First-principles data

HSE06 hybrid DFT predicts that trigonal MgCd3SeTe3 in P3m1, trigonal (-0.75% strain applied along the [11-20] axis) has a mean transverse strain ε_trans of 0.247 %.
r2SCAN meta-GGA predicts that rhombohedral Hg5Se4Te in R3m, rhombohedral (+1.2% strain applied along the [0001] axis) has a mean transverse strain ε_trans of -0.371 %.
r2SCAN meta-GGA gives trigonal Zn2SSe in P3m1, trigonal (+1.5% strain applied along the [0001] axis) a mean transverse strain ε_trans of -0.337 %.
HSE06 hybrid DFT predicts that hexagonal BaCaAs2 in P-6m2, hexagonal (+2% strain applied along the [1-100] axis) has a mean transverse strain ε_trans of -0.516 %.